{"formula": "tetragonal Zn2CdMgS4", "sg": "I-42m", "xc": "DD-RSH-CAM with spin-orbit coupling", "calculated DD-RSH-CAM direct–fundamental gap difference E_g,dir − E_g [eV]": 0.00}